DFT results

crystal & symmetry & method & theoretical energy band gap [eV] \\
\hline
Ba2HfTiRh2As4 & C222 & DFT-HSE06 & 0.00 \\